Ru$_2$CoPt$_4$Al (space group No. 123) by r2SCAN meta-GGA (remark: not the ground state) -> mean atomic volume 14.2 Å^3/atom
Sn$_8$S$_3$Se$_4$Te (space group No. 123) by r2SCAN meta-GGA -> mean atomic volume 26.9 Å^3/atom